First-principles data

We ran PBEsol on tetrairon mononitride in Pm-3m and found that its cell parameter a is 3.700 Å. Experimentally, it has a = 3.797 Å (γ', 293 K).
We ran PBEsol on the LaOBiTe<sub>2</sub>(110) surface in P4/nmm (t<sub>film</sub> = 8.5 Å) and found that its specific surface energy is 0.48 J/m2.
When a neutral Li vacancy in Li in Im-3m (54-atom cell, from the pure elements) is calculated with PBE, the ΔE<sub>f</sub> is 0.56 eV. Experimentally, Li (bcc, Im-3m) has a vacancy formation energy of 0.48 eV.
When a sheet of Bi₂SSeTe in R3m (1 layer) is calculated with HSE06@PBE, the theoretical minimum direct band gap is 1.697 eV.
When S<sub>Se</sub> in a sheet of germanium(II) selenide (1/18 substitution) is calculated with HSE06, the theoretical largest spacing between adjacent energy levels near the Fermi level is 1.680 eV and the theoretical occupied-unoccupied gap is 1.680 eV.
When a sheet of Sb<sub>2</sub>Ge<sub>3</sub>O<sub>9</sub> is calculated with revTPSS, the electron affinity (EA) is 2.11 eV.
When the CaBe<sub>2</sub>As<sub>2</sub>(11-20) surface in P-3m1 (t<sub>film</sub> = 5.8 Å) is calculated with HSE06@PBE, the electron affinity (EA) is 3.10 eV.
When the (001) surface of beta-Ag2Te in P21/c (3.8 Å film) is calculated with PBEsol (remark: doubtful), the electron work function is 3.76 eV.
We ran r²SCAN on neutral Hf<sub>Ti</sub> in Hf<sub>2</sub>ZrTi<sub>2</sub>N<sub>5</sub> in C2/m (30 atoms per supercell) and found that its average outward displacement of the defect's nearest neighbors is 0.012 Å and its largest displacement magnitude among host-lattice atoms is 0.061 Å.
We ran PBEsol on the α-CTa<sub>2</sub>(11-20) surface (t<sub>film</sub> = 6.2 Å) and found that its N(E) within ~0.2 eV of E<sub>F</sub> is 0.959 states/eV per atom.
We ran rev-vdW-DF2 on the (110) surface of HfNiSi in F-43m (10.1 Å film) and found that its electron work function is 4.23 eV.
When neutral V<sub>O</sub> (next to 2 Ge and 1 Si) in ordered Ge<sub>0.5</sub>Si<sub>0.5</sub>O<sub>2</sub> in Cmmm (24-atom cell, chemical potentials of the pure elements) is calculated with PBEsol, the ΔE<sub>f</sub> is 4.72 eV.
We ran PBE on Ge<sub>Ga</sub> in GaAl<sub>2</sub>N<sub>3</sub> in P6<sub>3</sub>mc (1/8 substitution) (remark: doubtful) and found that its energy of substitution is 2.56 eV.
We ran PBEsol on the Sn<sub>2</sub>Ge<sub>3</sub>S<sub>2</sub>Te<sub>3</sub>(010) surface in Cm (t<sub>film</sub> = 4.1 Å) and found that its electron affinity (EA) is 3.81 eV.
We ran optB88-vdW on the (0001) surface of FeCo2 in P-3m1 (12.3 Å film) and found that its N(E) within ~0.2 eV of E<sub>F</sub> is 1.318 states/eV per atom, its spin polarisation in the vicinity of the Fermi level is -70.92 % and its maximum atom-resolved spin moment is 2.473 μ_B.
We ran HSE06 on Ge4TeS3 in Pm-3m (remark: doubtful: it includes the strain energy of another functional's geometry) and found that its ΔH<sub>mix</sub> relative to GeS (Fm-3m) and GeTe (Fm-3m) is 98.58 meV atom⁻¹.